Calculated properties

BEEF-vdW gives CsRhTe2 [No. 166] a lowest ω_opt(Γ) (< 0 if imaginary) of 48.71 cm^-1. PET-MAD-S 1.6 (machine-learned potential) predicts that MoVC [No. 122] has a lowest ω_opt(Γ) (< 0 if imaginary) of -45.33 cm^-1. PET-OMat-S (machine-learned potential) gives LaAlTe2 [Pm] (-2.4% uniaxial strain along [001]) a lowest ω_opt(Γ) (< 0 if imaginary) of 72.90 cm^-1. r²SCAN predicts that M'-YTaO4 [No. 13] (biaxial ε∥ = +2%, (100) plane) has a lowest ω_opt(Γ) (< 0 if imaginary) of 100.5 cm^-1, an ε∞ (isotropic average) of 4.263 and an isotropically averaged refractive index n(λ → ∞) of 2.065. r²SCAN predicts that γ-Si3N4 ([001]–[110] shear strain: +3.6%) has a lowest ω_opt(Γ) (< 0 if imaginary) of 313.7 cm^-1, an ε∞ (isotropic average) of 4.914 and an isotropically averaged refractive index n(λ → ∞) of 2.217. In the lab, unstrained Si3N4 (amorphous) shows a refractive index of 2 (transparent range). In the lab, unstrained Si3N4 (phase not stated) shows an electronic permittivity of 4. SevenNet-0 (machine-learned potential) predicts that Pt3Ni2Au [No. 123] (external pressure of 2.5 GPa) has a lowest ω_opt(Γ) (< 0 if imaginary) of 35.80 cm^-1. r²SCAN+D3(BJ) gives Y4S3O4 [No. 38] a lowest ω_opt(Γ) (< 0 if imaginary) of 93.34 cm^-1, an ε∞ (isotropic average) of 5.539 and an isotropically averaged refractive index n(λ → ∞) of 2.353. GGA-PBEsol gives Ge2Si3C3 [No. 6] a lowest ω_opt(Γ) (< 0 if imaginary) of 112.0 cm^-1. HSEsol predicts that alpha-VIr [Cmmm] (-1.5% uniaxial strain along [100]) has a lowest ω_opt(Γ) (< 0 if imaginary) of 132.9 cm^-1. GGA-PBEsol gives VTi2SiC4 [No. 156] a lowest ω_opt(Γ) (< 0 if imaginary) of 88.79 cm^-1. r²SCAN+rVV10 predicts that WMoSSe3 [No. 31] has a lowest ω_opt(Γ) (< 0 if imaginary) of 23.56 cm^-1. r²SCAN+D3(BJ) predicts that HfSnSe2Te2 [No. 6] has a lowest ω_opt(Γ) (< 0 if imaginary) of 50.56 cm^-1. PET-OMat-S (machine-learned potential) gives MgTiIrIn [No. 216] a lowest ω_opt(Γ) (< 0 if imaginary) of 133.2 cm^-1. r²SCAN predicts that SrAcGaO4 [No. 107] (at the lattice parameters of SrAcAlO4) has a lowest ω_opt(Γ) (< 0 if imaginary) of 109.7 cm^-1, an ε∞ (isotropic average) of 4.076, an isotropically averaged refractive index n(λ → ∞) of 2.019 and an optical anisotropy Δn (ne − no) of 0.015. PET-MAD-S 1.6+D3(BJ) (machine-learned potential) gives Ba2HFBr2 [P-4m2] a lowest ω_opt(Γ) (< 0 if imaginary) of 75.44 cm^-1. HSE06 gives Rh2CoSb [No. 139] a lowest ω_opt(Γ) (< 0 if imaginary) of 93.05 cm^-1.